triclinic SrRuF6 (P-1, no. 2) was studied in r²SCAN, where its bulk modulus equals 51 GPa.
Within r²SCAN, MnFe14Rh (Cmmm) is found to have a formation energy of -0.01 eV per atom.